DFT results

Zn3In2O6 (R3m) by PBE -> ΔE$_{f}$ -1.41 eV/atom
hexagonal MgGa$_{2}$ (#194) by linear response in PBEsol -> λ$_{ep}$ 0.58
tetragonal Ce$_{2}$RuN$_{4}$ (#139) by r2SCAN -> ΔE$_{f}$ -1.01 eV/atom
rhombohedral Pb$_{2}$SbCl (#166) by r2SCAN+rVV10 -> mean atomic volume 31.2 Å³ per atom
cubic LiPd$_{3}$H$_{4}$ (#221) by PET-OMAD, quasi-harmonic to first order, on a structure that the potential relaxed and DFT didn't -> average linear thermal expansion coefficient at 300 K (machine-learning potential) 13.8 ppm/K, average coefficient of linear thermal expansion between 300 and 1000 K from a machine-learned interatomic potential 17.3 ppm/K, thermodynamic Grüneisen parameter at 300 K computed with a machine-learned interatomic potential 1.90, thermal pressure coefficient at 300 K from a machine-learning potential 6.49 MPa/K, MLIP-predicted coefficient of thermal expansion α$_{a}$ at 300 K 13.8 ppm/K, b-axis CTE at 300 K (ML potential) 13.8 ppm/K
hexagonal Ta$_{2}$CAs (#194) by r2SCAN -> magnetic moment per atom 0.00 μ_B/atom
B1 InSe by r2SCAN -> ρ 6.39 g/cm3, energy above the lowest-energy combination of other phases 134 meV per atom, atomisation energy per atom 3.01 eV/atom, electronic density of states at the Fermi level N(E$_{F}$) 0.51 per eV per atom; vs measured: InSe (phase not stated): density 5.55 g/cm³
TaI2BrF6 (P1) by r2SCAN+D4 -> ΔE$_{f}$ -2.29 eV/atom
hexagonal Na$_{3}$Li$_{4}$Be$_{3}$Cl$_{13}$ (#173) by PBEsol, for one domain at 0 K -> magnitude of d$_{33}$ along [001] 3.8 pC/N
orthorhombic K$_{2}$PtSe$_{2}$ (#71) by r2SCAN+rVV10 -> magnetic moment per atom 0.00 μ_B/atom
triclinic CaCd(SeCN)$_{4}$ (#2), gap: HSE06, wavelength: 589, thickness: 500 by r2SCAN with independent particles and HSE06's gap, at long wavelengths -> independent-particle refractive index in the long-wavelength limit 1.93, long-wavelength birefringence in the independent-particle approximation 0.539
rhombohedral La$_{4}$RuCuI$_{2}$ (#166) by r2SCAN -> ΔE$_{f}$ -0.78 eV/atom